Calculations on NaFeF3 (Cmcm) with WC (remark: doubtful: it includes the strain energy of another functional's geometry) yield a formation enthalpy of -2.18 eV per atom.

Calculations on delta-Al₃Ni₂ with r²SCAN (remark: doubtful: it includes the strain energy of another functional's geometry) yield a formation enthalpy of -0.65 eV per atom. Experiment gives it a formation enthalpy of -282.4 kJ/mol (hexagonal, 298 K).

Calculations on tetragonal PbCaZr₂O₆ (P4/mmm, no. 123) with r²SCAN (remark: doubtful: it includes the strain energy of another functional's geometry) yield a formation enthalpy of -3.08 eV per atom.

Calculations on trigonal Fe₃Ni₆GeSi₂ (P3̄m1, no. 164) with AM05 (remark: doubtful: it includes the strain energy of another functional's geometry) yield a formation enthalpy of -0.30 eV per atom.

Calculations on Sn3S2Se4 (P-3m1) with LDA (remark: doubtful: it includes the strain energy of another functional's geometry) yield a formation enthalpy of -0.38 eV per atom.

With GGA-PBEsol, we obtain for tetragonal LaLuAl₂O₆ (I4̄2m, no. 121) a formation enthalpy of -3.34 eV per atom.

Calculations on tetragonal BiRhO₂S (P4mm, no. 99) with GGA-PBE yield a formation enthalpy of -0.62 eV per atom.

With GGA-PBE, we obtain for orthorhombic FeCoPtNi (Pmmm, no. 47) a formation enthalpy of -0.15 eV per atom.